{"formula": "cadmium(II) telluride", "case": "Cd-site Ba (Ba_Cd)", "xc": "r2SCAN+rVV10", "distance from the Ba atom to its nearest neighbour, Te (charge +1) [Å]": 3.25, "displacement of the Ba atom from the lattice site (charge +1) [Å]": 1.34, "distance from the Ba atom to its nearest neighbour, Te (charge 0) [Å]": 3.21, "displacement of the Ba atom from the lattice site (charge 0) [Å]": 1.70}